Simulation summary

Calculations on the net deposition reaction Ni(PF3)4 (g) + 2⁄3 Si3H8 (g) -> NiSi2 (s) + 4 PF3 (g) + 8⁄3 H2 (g) with r2SCAN+rVV10//rev-vdW-DF2 (remark: this method missed its lab check, putting depositions too far uphill) yield an electronic reaction energy ΔEr of 1.09 eV, a ΔG at 200 °C with each gas at 1 bar of -2.39 eV, a ΔG at 300 °C with each gas at 1 bar of -3.03 eV and a ΔG at 400 °C with each gas at 1 bar of -3.67 eV.
With r²SCAN, we obtain for Sn replacing In at the I2 fault, (0001) plane, in InN (P6_3mc) (charge +1) (remark: not checked against measurements) a dopant segregation energy at the site closest to the fault plane, taken from the side of the polar fault with the lower dopant energy, negative values meaning segregation is favored of 0.112 eV and a dopant segregation energy at the most favorable site near the fault, taken from the side of the polar fault with the lower dopant energy, negative values meaning segregation is favored of -0.002 eV.
With transition-state theory on r2SCAN+rVV10, we obtain for the reaction Mo(C6H6)2 → C12H11Mo* + H* (by C-H scission) at a full inhibitor layer of bis(dimethylamino)dimethylsilane (bound by SiMe2(NMe2)2 → SiC6H17N2* + ½ H2; 2.0 per nm²) on clean molybdenum (110) surface (1.54 nm² cell, gas at 10 Pa) (remark: not checked against measurements; a structure isn't fully relaxed; an unconfirmed saddle; the inhibitors move aside, over an unknown barrier; with estimated vibrations) a log10 of the probability of reaction per gas-surface collision at 250 °C of -14.1.
Calculations on the reaction SiH3CH3(g) → SiH2CH3* + H* (dissociative adsorption) at the two atoms of one dimer (bare Si and bare Si) on 2×1-reconstructed clean Si(001) (2.36 nm² cell) with RPBE//r2SCAN+rVV10 (remark: not checked against measurements) yield a reactant adsorption energy (negative if bound) of 0.07 eV and a reaction energy with the separated reactants as the zero of energy, to the product of -1.67 eV.
With RPBE//rev-vdW-DF2, we obtain for the reaction Ru(MeCp)2* → Ru(MeCp)* + (MeCp)* on Ru(0001) (remark: this method puts whole depositions too far uphill) a surface reaction energy ΔE, each adsorbate in its own cell of -1.63 eV.
Calculations on the dissociation of GeH(NH2)2 into Ge(NH2)2 and H in the gas phase with ωB97M-V//ωB97X-D3(BJ) (remark: not checked against measurements) yield a ΔE_diss(0 K) of 1.11 eV.
With RPBE//rev-vdW-DF2, we obtain for the reaction Ti(cyclo[CCHCHCHCH])* → Ti* + cyclo[CCHCHCHCH]* on Si-terminated TiSi(210) (axes b < c < a) an energy barrier for the surface reaction from the adsorbed initial state of 1.77 eV.
Calculations on the reaction EtSH → SEt* + H* (by S-H scission; EtSH = ethanethiol) on a-Al2O3 (7.2 OH/nm²) (1.11 nm² cell) with optB88-vdW//r2SCAN+rVV10 (remark: r2SCAN+rVV10 missed its lab check on barriers; one patch of a glass that a learned potential made; the slab has a lower form) yield a surface reaction barrier starting from the adsorbed state of 0.69 eV and a TS energy relative to separated reactants of -0.21 eV.
Calculations on *CH2OH → *CHOH + *H over Rh(111) with harmonic transition-state theory on RPBE//rev-vdW-DF2 yield a 200 °C forward rate constant, log10(k/s⁻¹) of 8.9, a 300 °C forward rate constant, log10(k/s⁻¹) of 9.6, a 400 °C forward rate constant, log10(k/s⁻¹) of 10.1 and a log10 kb (s⁻¹ per site, unit coverages) at 300 °C of 6.2.
With optB88-vdW//rev-vdW-DF2, we obtain for the reaction SiC* → C* + Si* on Si-terminated PtSi(011) (axes b < a < c) (remark: not checked against measurements) a surface reaction energy ΔE, each adsorbate in its own cell of 0.89 eV.
Calculations on dissociation of adsorbed AlH2Cl into AlH2* and Cl* on Al-terminated Al3Ti(110) with harmonic transition-state theory on RPBE//rev-vdW-DF2 yield a 200 °C forward rate constant, log10(k/s⁻¹) of 8.9, a 300 °C forward rate constant, log10(k/s⁻¹) of 9.6, a 400 °C forward rate constant, log10(k/s⁻¹) of 10.1, a log10 kb (s⁻¹ per site, unit coverages) at 300 °C of 12.0 and a log10 of the reactive uptake coefficient per gas-surface collision at T = 300 °C of 0.0.
Calculations on the product complex of the gas-phase ligand exchange In(CH3)3 + Al(C2H5)3 → In(C2H5)(CH3)2 + Al(C2H5)2(CH3) (singlet) with PBE0-D3(BJ)//ωB97X-D3(BJ) (remark: not checked against measurements) yield a H − H(separated reactants) at 298 K of -70.1 kJ/mol.
Calculations on an O atom (bonded to 3 Ga at 1.84 to 1.89 Å) in amorphous Ga-Zn mixed oxide with a molar Ga-to-Zn ratio of 5:1 (defect-free, quenched sample 1) with r²SCAN (remark: such values missed their lab check; a learned potential made the glass) yield a NQCC C_Q for ¹⁷O of 5.06 MHz and an EFG tensor asymmetry of 0.68.
With r2SCAN+rVV10//rev-vdW-DF2, we obtain for the reaction TiBr3* → TiBr2* + Br* on Si-terminated C49-TiSi2(021) (axes a < c < b) (remark: this method puts whole depositions too far uphill; the surface itself rearranges) a surface reaction energy ΔE, each adsorbate in its own cell of -0.24 eV.
With ωB97M-V//ωB97X-D3(BJ), we obtain for the gas-phase dissociation Zr(MeCp)(OMe)⁺ → Zr(MeCp) + OCH3⁺ (rearranged) (remark: not checked against measurements; a ground state's spin is unsure) a dissociation energy D_0 of 6.89 eV.
Calculations on the gas-phase dissociation S(OH)(OEt)⁺ → S(OEt)⁺ + OH with ωB97M-V//ωB97X-D3(BJ) (remark: not checked against measurements) yield a dissociation energy D_0 of 3.55 eV.
With scalar-relativistic PBE0, we obtain for an isolated pair of neutral H and Ru atoms (lowest electronic state found, relative to the separate atoms) (remark: not checked against measurements) an interatomic potential energy U(r) at r = 0.05 Å of 8339.5 eV, an interatomic potential energy U(r) at r = 0.07 Å of 5215.9 eV, an interatomic potential energy U(r) at r = 0.1 Å of 3046.5 eV, an interatomic potential energy U(r) at r = 0.125 Å of 2109.4 eV, an interatomic potential energy U(r) at r = 0.15 Å of 1530.0 eV and an interatomic potential energy U(r) at r = 0.2 Å of 894.9 eV.
With transition-state theory on r2SCAN+rVV10, we obtain for the reaction O-H* + Hf(MeCp)2Me(OMe) → O-Hf(MeCp)2Me* + MeOH (Hf(MeCp)2Me(OMe) = methoxo(methyl)bis(methylcyclopentadienyl)hafnium) at a full inhibitor layer of aniline (bound by aniline + OH* → C6H6N* + H2O; 4.2 per nm²), less one molecule per cell, on a-HfO2 (6.7 OH/nm²) (1.19 nm² cell, gas at 10 Pa) (remark: not checked against measurements; a surface atom is drawn up, over an unknown barrier; an unconfirmed saddle; one patch of a glass that a learned potential made; with estimated vibrations) an Arrhenius activation energy at 250 °C, relative to the adsorbed state of 2.19 eV, a log10 of the pre-exponential factor for the reaction from the adsorbed state in s⁻¹ at 250 °C of 10.8, a log10[k(250 °C)/s⁻¹] for the adsorbed precursor state reacting of -10.2, a log kb (base 10, backward reaction, s⁻¹) at 250 °C of 6.7 and a log10 of the probability of reaction per gas-surface collision at 250 °C of -21.3.
Calculations on the electron-attachment-induced cleavage of vapor-phase RuHF2 into neutral RuF2 and the atomic hydrogen anion with B2GP-PLYP-D3(BJ)//ωB97X-D3(BJ) (remark: not checked against measurements) yield a minimum energy thermochemically required for the reaction at 0 K of 1.71 eV.
Calculations on the gas-phase ion-pair formation e⁻ + CH2OH → HOCH⁺ + H⁻ + e⁻ (parent molecule: hydroxymethyl radical) with CCSD(T)//ωB97X-D3(BJ) (remark: not checked against measurements) yield a minimum energy thermochemically required for the reaction at 0 K of 11.62 eV.
With CCSD(T)//ωB97X-D3(BJ), we obtain for the gas-phase dissociative electron attachment e⁻ + IrClBr → IrCl⁻ + Br (remark: not checked against measurements; a ground state's spin is unsure) a minimum energy thermochemically required for the reaction at 0 K of 1.46 eV.
Calculations on an ordered monolayer of the sulfonic acid C18H38O3S (R-SO3H → RSO3* + ½ H2, R = octadecyl) on bare Co(0001) with r2SCAN+rVV10 on rev-vdW-DF2 geometries (remark: not checked against measurements; a small difference, which magnifies errors) yield a ΔE_rxn per additional molecule for a coverage change from 3.17 to 3.81 nm⁻² (exothermic if negative) of -3.1 eV and a ΔE_rxn per additional molecule for a coverage change from 3.81 to 4.76 nm⁻² (exothermic if negative) of -3.3 eV.
Calculations on Be_C in 4H-SiC (on the quasi-cubic site of C, net spin 2 μB at charge +2 and 3 μB at charge +1, in a metastable form at charge +2) with HSE06 + one-dimensional multiphonon theory (remark: it has rearranged away from the named sites; one charge is never the lowest (negative U); one vibration describes it poorly; such values missed their lab check badly, and real capture can be far faster) yield a direct multiphonon-emission cross section for valence-band hole capture at 300 K, q = +1 of 9.1e-18 cm², a direct multiphonon-emission cross section for valence-band hole capture at 150 K, q = +1 of 1.2e-18 cm², a direct multiphonon-emission cross section for valence-band hole capture at 450 K, q = +1 of 3.2e-17 cm², a direct multiphonon hole capture coefficient at 300 K for the defect in charge state +1 of 8.3e-11 cm³/s and an apparent activation energy Eσ for hole capture at charge +1, from the cross-section near 300 K of 0.08 eV.
With DD-r2SCAN, we obtain for Cu_Si in alpha-quartz SiO2 (P3_221) (in its lowest form at each charge) (remark: not checked against measurements) an Ω_rel for q = -1 with EF at the valence-band maximum of 8.2 Å^3 and a relaxation volume (charge state -1, electron reservoir at the CBM) of -12.5 Å^3.